Calculated properties

## La2Ni4SnGe3 (space group P-4m2)
r2SCAN meta-GGA results
bulk modulus: 116 GPa

## Ta-Mo compound Ta$_5$Mo$_2$ (space group C2/m, no. 12)
r2SCAN meta-GGA results
bulk modulus: 220 GPa

## Y-Ag-Zn compound YAg$_8$Zn$_4$ (space group I4/mmm, no. 139)
r2SCAN meta-GGA results
bulk modulus: 100 GPa

## NbZr$_3$C$_2$N$_2$ (space group R$\bar{3}$m, no. 166)
r2SCAN meta-GGA results
bulk modulus: 263 GPa

## Y2ZnGe (space group P21/m)
r2SCAN meta-GGA results
bulk modulus: 74 GPa

## scandium ruthenium phosphide (Sc$_2$Ru$_{12}$P$_7$) (space group P$\bar{6}$, no. 174)
r2SCAN meta-GGA results
bulk modulus: 244 GPa

## lutetium carbodiimide (space group R32, no. 155)
r2SCAN meta-GGA results
bulk modulus: 89 GPa

## Ca-Ni-Cu compound Ca$_3$Ni$_3$Cu (space group Cmcm, no. 63)
r2SCAN meta-GGA results
bulk modulus: 63 GPa

## Y-Pd-Pt compound YPd$_2$Pt$_3$ (space group P6/mmm, no. 191)
r2SCAN meta-GGA results
bulk modulus: 186 GPa

## C$_{23}$H$_{28}$N$_2$O$_5$ (space group C2, no. 5)
r²SCAN+rVV10 results
bulk modulus: 10 GPa

## Zr-In compound Zr$_3$In (space group Pm$\bar{3}$m, no. 221)
r2SCAN meta-GGA results
bulk modulus: 100 GPa

## Ba-Sr-Ag compound BaSr$_2$Ag$_4$ (space group Immm, no. 71)
r2SCAN meta-GGA results
bulk modulus: 33 GPa